Computed values

Mg_3 cluster on the clean NiAl(110) surface, most favorable stacked or standing-up configuration / r2SCAN+rVV10 / shortest Mg-Mg distance within the cluster: 2.94 Å / shortest distance to a surface Ni atom: 2.56 Å / net Bader charge on the cluster: 2.03 e / net Hirshfeld spin moment on the cluster: 0.6 μB / adhesion energy against the free cluster frozen in this shape (positive if bound): 4.78 eV
a 4-atom Mg cluster on bare monoclinic HfO2(-111), lowest heaped or upright form / r2SCAN+rVV10 / shortest Mg-Mg distance within the cluster: 2.87 Å / shortest distance to a surface O atom: 1.96 Å / net Hirshfeld spin moment on the cluster: 0.0 μB / adhesion energy against the free cluster frozen in this shape (positive if bound): 3.41 eV